Computed values

When Au on Ga's site in zinc-blende GaAs (F-43m) (charge +1, spin 3/2, about C3v symmetry, nucleus: As with 3 Ga at 2.45 to 2.46 Å and 1 Au at 2.52 Å, 2.52 Å from the atom with the most spin, mean of 3 alike) is calculated with PBEsol on HSE06 geometries (remark: the ground state is unsure; not a gapped ground state in this method; the isotropic part lacks core polarization; in a test radical the isotropic part was over 25% off the all-electron value), the isotropic ⁷⁵As hyperfine coupling a is 16.3 MHz and the axial ⁷⁵As hyperfine coupling b (A∥ = a + 2b) is 17.4 MHz.